Computed values

Q: What does r²SCAN+rVV10 give for Na4SbI (I4_1/amd)?
A: The distance between the nearest sodium and antimony atoms is 3.08 Å and the distance between the nearest sodium and iodine atoms is 3.34 Å.

Q: What does r²SCAN shifted to the HSE06 gap with spin–orbit coupling give for TlBiP2Se6 (P2_1/c)?
A: The refractive index at 589 nm in a direction 39° from the a axis is 3.74, the refractive index n for 589 nm light polarised at 15° to the c axis is 3.83 and the real part of the refractive index for E ∥ b at 589 nm is 4.02.

Task: estimate the r²SCAN result for open-framework Si (Si24) (Cmcm).
Answer: per-atom electron population of the occupied Si(3p) states 2.8 and barycentre of the filled part of the Si 3p band referenced to the valence band edge Ev -3.71 eV

Task: estimate the r²SCAN result for Ce2PuZrN4 (P2/m).
Answer: distance between the nearest zirconium and nitrogen atoms 2.29 Å, distance between the nearest plutonium and nitrogen atoms 2.44 Å and distance between the nearest cerium and nitrogen atoms 2.47 Å

Task: estimate the r²SCAN result for Ta5NbRh2 (P-4m2).
Answer: optical dielectric constant (real part, 633 nm) -2.3 and absorptive part ε2 of the complex permittivity for 633 nm light 40

Q: What does r²SCAN+rVV10 give for C13H22O4 (P-1)?
A: The electron effective mass is 2.50 m₀.

Task: estimate the r²SCAN+rVV10 result for PdTe5 (P2/m).
Answer: per-atom electron population of the occupied Pd(4d) states 9.1, band center ε_4d − EF of occupied Pd states -3.71 eV, per-atom electron population of the occupied Te(5s) states 1.9, band center ε_5s − EF of occupied Te states -11.55 eV, per-atom electron population of the occupied Te(5p) states 4.0 and band center ε_5p − EF of occupied Te states -3.34 eV

Q: What does r²SCAN give for LaSnGe (Cmcm)?
A: The Fermi-level DOS including spin-orbit effects is 0.46 per eV per atom.

Task: estimate the r²SCAN+rVV10 result for K3TlIn2Cl6 (C2/m).
Answer: energy above the hull (EAH) 64 meV per atom, atomization energy per atom 3.16 eV atom⁻¹, volumetric mass density 3.39 g cm⁻³ and SOC-corrected formation energy -1.623 eV atom⁻¹

Q: What does r²SCAN+rVV10 give for YCu2Sb2O4Se2 (I4/mmm)?
A: The Im ε_inter at ħω = 0.5 eV is 31, the Im ε_inter at ħω = 0.75 eV is 5.4, the Im ε_inter at ħω = 1 eV is 1.3, the Im ε_inter at ħω = 1.25 eV is 1.3, the Im ε_inter at ħω = 1.5 eV is 1.2 and the Im ε_inter at ħω = 2 eV is 3.9.

Task: estimate the r²SCAN result for K2NiH6 (Fm-3m).
Answer: calculated electronic band gap 3.75 eV

Task: estimate the r²SCAN result for TaMnB2 (Pnma).
Answer: avg. Bader vol. (Ta) 12.0 Å^3, avg. Bader vol. (Mn) 9.7 Å^3 and avg. Bader vol. (B) 8.7 Å^3

Task: estimate the r²SCAN+rVV10 result for CaSn2As2 (R-3m).
Answer: principal component of the electric field gradient at the arsenic site -5.20 ×10²¹ V/m², EFG asymmetry parameter η at the As site 0.00, magnitude of the As quadrupole coupling constant 39.1 MHz and As NQR frequency ν_NQR (highest line) 19.5 MHz

Q: What does r²SCAN give for Ti4CuO2 (Cmcm)?
A: The Im ε_inter at ħω = 0.5 eV is 52, the Im ε_inter at ħω = 0.75 eV is 55, the Im ε_inter at ħω = 1 eV is 39, the Im ε_inter at ħω = 1.25 eV is 33, the Im ε_inter at ħω = 1.5 eV is 26 and the Im ε_inter at ħω = 2 eV is 20.

Task: estimate the r²SCAN result for LuHSe (P-6m2).
Answer: magnitude of the H quadrupole coupling constant 0.036 MHz, H NQR frequency ν_NQR (highest line) 0.027 MHz, principal component of the electric field gradient at the selenium site 5.37 ×10²¹ V/m² and EFG asymmetry parameter η at the Se site 0.00

Q: What does r²SCAN give for Ba2Mg3In4Ga (P-4m2)?
A: The formation energy is -0.40 eV atom⁻¹.